Relaxed structures from a DFT study of C on Si's site next to Zr on Si's site in SiO2 (P3221)

They can include metastable forms, forms that only their symmetry keeps from distorting, and reference structures, such as a clean host or a free molecule. Many lattices were held, and may come from another functional. Learned potentials proposed many of the starting structures, and made any amorphous part.

A supercell with the defect (1 C, 96 O, 46 Si and 1 Zr atoms, charge +1, net moment 1 μB), relaxed in HSE06:
144
Lattice="-12.2981 4.2602 0 -2.4596 -12.7805 0 7.3788 4.2602 10.8321" pbc="T T T"
Si -3.616 -6.23 0.034
Si -1.195 -1.959 0.037
C -12.878 -6.999 0.211
O -4.675 -10.313 0.324
O -11.705 -6.519 0.408
O -2.122 -6.057 0.598
O -6.979 -6.044 0.569
O -4.633 -1.751 0.64
O -9.526 -1.711 0.643
O -7.08 2.423 0.646
O -12.041 2.586 0.688
O -13.693 -7.107 1.149
O -4.612 1.708 1.124
O -9.576 1.775 1.132
O -4.561 -6.721 1.24
O -11.972 -2.472 1.161
O -7.088 -2.494 1.152
O -2.192 -2.481 1.189
O -9.337 -6.798 1.252
Zr -3.373 -10.911 1.575
Si -6.055 -6.522 1.811
Si -1.129 -6.482 1.8
Si -3.667 -2.293 1.813
Si -8.536 -2.232 1.805
Si -11.006 2.046 1.812
Si -6.052 1.954 1.802
Si -10.802 -6.65 1.852
O -6.558 -7.919 2.43
O -4.2 -3.701 2.383
O -9.072 -3.608 2.449
O -1.625 -7.837 2.508
O 0.78 -3.582 2.466
O -1.74 0.399 2.451
O -6.563 0.591 2.483
O -11.329 -7.967 2.572
O -10.976 -5.357 2.774
O -1.104 -5.326 2.918
O -5.971 3.099 2.932
O -3.415 -9.629 2.977
O -6.078 -5.406 2.978
O -8.464 -1.127 2.976
O 1.415 -1.078 2.953
O -3.65 -1.257 3.056
Si -10.045 -4.263 3.549
Si -7.489 -8.553 3.586
Si -5.118 -4.261 3.587
Si -0.15 -4.234 3.61
Si -7.528 0.002 3.634
Si -2.562 -8.456 3.669
Si -2.696 -0.106 3.654
Si -9.936 4.262 3.671
O -8.431 -7.416 4.228
O -11.013 -3.173 4.226
O -6.019 -3.096 4.238
O -3.599 1.088 4.246
O 1.435 1.213 4.198
O -3.578 -7.37 4.277
O -1.075 -3.113 4.294
O -8.46 1.164 4.252
O -9.163 -4.965 4.7
O -4.168 -4.856 4.746
O 0.795 -4.906 4.729
O -1.635 -9.083 4.834
O -6.63 -0.615 4.825
O -1.741 -0.64 4.839
O -4.117 3.597 4.758
O -9.102 3.624 4.884
Si -8.562 -6.296 5.377
Si 1.269 -6.299 5.379
Si -3.652 -6.225 5.407
Si -6.077 -2.003 5.422
Si -3.635 2.206 5.413
Si 1.325 2.282 5.417
Si -1.152 -2.001 5.455
Si -8.552 2.222 5.466
O -7.131 -5.968 6.049
O -2.181 -6.009 6.012
O -9.546 -1.862 5.986
O -2.171 2.409 6.047
O -4.619 -1.748 6.064
O 0.31 -1.726 6.072
O -7.106 2.445 6.128
O 2.776 2.485 6.078
O 0.304 1.718 6.529
O -7.081 5.937 6.534
O -4.656 -6.676 6.591
O 0.272 -6.734 6.569
O 2.74 -2.579 6.604
O -7.069 -2.531 6.59
O -2.141 -2.509 6.624
O -4.637 1.742 6.594
Si -6.123 -6.453 7.209
Si -1.198 -6.51 7.186
Si -8.551 -2.289 7.175
Si 1.287 -2.277 7.234
Si -3.601 -2.214 7.222
Si -1.143 1.949 7.198
Si 3.781 1.934 7.212
Si -6.069 2.002 7.277
O -1.703 -7.892 7.834
O 0.714 -3.654 7.836
O 3.248 -7.894 7.903
O -4.13 -3.603 7.853
O -1.619 0.58 7.902
O 3.234 0.565 7.853
O -4.158 4.96 7.886
O -6.561 0.64 8.009
O -1.21 -5.369 8.326
O 3.79 -5.358 8.271
O -1.076 3.091 8.334
O -6.053 -5.306 8.369
O 1.383 -1.186 8.418
O -3.544 -1.11 8.393
O 3.906 3.025 8.388
O -5.997 3.167 8.39
Si 2.273 -8.537 9.018
Si -4.976 -4.306 8.991
Si -0.259 -4.249 8.973
Si -7.653 0.025 9.014
Si 2.306 -0.021 9.036
Si -0.152 4.228 8.99
Si -5.076 4.312 9.044
Si -2.59 0.009 9.055
O 1.211 -7.449 9.554
O -1.145 -3.076 9.633
O 3.742 -3.107 9.703
O 1.369 1.122 9.667
O -3.517 1.172 9.673
O -1.113 5.331 9.664
O -6.007 5.454 9.703
O -5.83 -3.125 9.85
O -4.07 -4.947 10.139
O 0.615 -4.918 10.142
O 0.792 3.622 10.147
O 3.255 -0.599 10.209
O -4.131 3.678 10.188
O 5.664 3.711 10.247
O -1.709 -0.62 10.26
O -6.957 -0.68 10.368
Si 1.185 -6.308 10.698
Si -1.085 -1.993 10.824
Si -3.598 2.3 10.827
Si 1.297 2.251 10.819
Si -1.143 6.442 10.822
